DFT results

r²SCAN+D3(BJ) predicts that C₂₀H₁₆Br₂ (space group P1̄) has an electron effective mass m* of 1.54 mₑ.
DFT (r2SCAN) gives VKCl₆ (space group F4̄3m) (+1% uniaxial strain parallel to [111]) an E_strained − E_unstrained of 0.053 meV per atom and a uniaxial stress (+ tensile, − compressive) of 0.150 GPa.